Computed values

Pd-Cu compound Pd2Cu (I4/mmm) by r2SCAN meta-GGA => average energy of the filled Cu d states -2.06 eV
Lu-Pt-Cu compound LuPt2Cu (Fm-3m) by DFT (PBE) => average energy of the filled Cu d states -2.12 eV
La3Cu4Sn4 (Immm) by r2SCAN meta-GGA => average energy of the filled Cu d states -2.77 eV